Computed values

At the r2SCAN meta-GGA level, hexagonal Y3Cu2PdIn3 (P-62m, no. 189) (remark: doubtful) shows a mixing energy relative to YCuIn and YPdIn in the P-62m structure of 15.36 meV/atom.